Computed values

crystal  space group  case  method  remark  total spin magnetic moment of the cell [μB]  maximum local spin moment [μB]
trigonal Al₂NP  P3m1  neutral V(N) center (site 2 of 2), 32-atom cell  hybrid DFT (HSE06)  doubtful  0.500  0.033